Calculated properties

Crystal; Symmetry; Case; Functional; Average DOS within approximately ±0.4 eV of the Fermi level [states/eV per atom]
W3GeSi5; Cm; Ga substituting for Si (site 5 of 5), 1 in 15; GGA-PBEsol; 0.183
GaMg14Ba; Amm2, orthorhombic; -; GGA-PBE; 0.478